[r2SCAN+rVV10] NiRu11O48 (nickel ruthenium oxide) [P1]: shear modulus = 11 GPa, Young's modulus = 27 GPa
[DFT (r2SCAN)] GdClF2 [Cmcm]: shear modulus = 38 GPa, Young's modulus = 98 GPa
[DFT (r2SCAN)] La9Al3N2 (lanthanum aluminum nitride) [P-3m1]: shear modulus = 32 GPa, Young's modulus = 78 GPa
[DFT (LDA)] VPd15B8 (vanadium palladium boride) [Cm]: shear modulus = 47 GPa, Young's modulus = 132 GPa
[DFT (r2SCAN)] PbRbAsO4 [P21/m]: shear modulus = 8 GPa, Young's modulus = 20 GPa
[DFT (r2SCAN)] YPtGa [Pnma]: shear modulus = 34 GPa, Young's modulus = 93 GPa
[r2SCAN+rVV10] Li3MgAl2 [I41/amd]: shear modulus = 34 GPa, Young's modulus = 79 GPa
[DFT (r2SCAN)] YGa3S6 (yttrium gallium sulfide) [R-3]: shear modulus = 34 GPa, Young's modulus = 88 GPa